Calculated properties

Q: What does r2SCAN+rVV10 give for Pd(001) bonded to β-YF3-type YF3(010)?
A: The equilibrium interface separation deq is 2.22 angstrom.

Task: estimate the r2SCAN+rVV10 result for Nb(110) on PbO(001) (litharge structure).
Answer: equilibrium interface separation deq 2.80 angstrom

Task: estimate the r2SCAN+rVV10 result for Pd(001) bonded to ζ-Fe2N-type Mo2C(101).
Answer: equilibrium interface separation deq 1.75 angstrom

Task: estimate the r2SCAN+rVV10 result for Ta(110) bonded to tugarinovite-type MoO2(−101).
Answer: equilibrium interface separation deq 0.99 angstrom

Task: estimate the r2SCAN+rVV10 result for Pt(111) bonded to shcherbinaite-type V2O5(001).
Answer: equilibrium interface separation deq 2.07 angstrom

Task: estimate the r2SCAN+rVV10 result for Pt3Sn(111) bonded to Ga2O3(010) (β-gallia type).
Answer: equilibrium interface separation deq 2.10 angstrom

Q: What does r2SCAN+rVV10 give for Nb(110) bonded to rutile-type SnO2(100) (remark: the interface didn't stay intact)?
A: The equilibrium interface separation deq is 1.09 angstrom.

Task: estimate the r2SCAN+rVV10 result for W(110) bonded to fluorite-type BaF2(111).
Answer: equilibrium interface separation deq 2.23 angstrom

Q: What does r2SCAN+rVV10 give for Ni(111) on Si3N4(0001) (β-silicon nitride structure)?
A: The equilibrium interface separation deq is 1.62 angstrom.

Task: estimate the r2SCAN+rVV10 result for Rh(001) bonded to Ti-ended tetragonal perovskite-type PbTiO3(100).
Answer: equilibrium interface separation deq 1.72 angstrom

Task: estimate the r2SCAN+rVV10 result for Rh(111) bonded to β-YF3-type YF3(010).
Answer: equilibrium interface separation deq 2.63 angstrom

Q: What does r2SCAN+rVV10 give for Cr(110) bonded to A-type sesquioxide-type La2O3(0001)?
A: The equilibrium interface separation deq is 1.39 angstrom.

Task: estimate the r2SCAN+rVV10 result for Pd(111) bonded to HfO2(001) (tetragonal zirconia type).
Answer: equilibrium interface separation deq 2.01 angstrom

Task: estimate the r2SCAN+rVV10 result for Cr(110) on NiSi(111) (MnP structure).
Answer: equilibrium interface separation deq 1.79 angstrom

Q: What does r2SCAN+rVV10 give for Os(0001) bonded to Si3N4(0001) (β-silicon nitride type)?
A: The equilibrium interface separation deq is 1.75 angstrom.

Q: What does r2SCAN+rVV10 give for V(110) bonded to rhombohedral perovskite-type LaAlO3(11−20)?
A: The equilibrium interface separation deq is 1.41 angstrom.